r²SCAN gives Cl substituting for Al at the Σ5 (310)[001] symmetric tilt grain boundary in RuAl with the CsCl structure (substituting on the most open Al site, one solute atom per 0.84 nm²) (remark: not checked against measurements) a segregation energy from a substitutional site in bulk RuAl (negative if bound) of -1.83 eV.